compound, space group, theory, remark, "E_mix (ref. CsMgCl3 and CsMgBr3, both R-3m) [meV atom⁻¹]"
Cs3Mg3Br7Cl2, "C2/m, No. 12", revTPSS, doubtful: it includes the strain energy of another functional's geometry, 1.647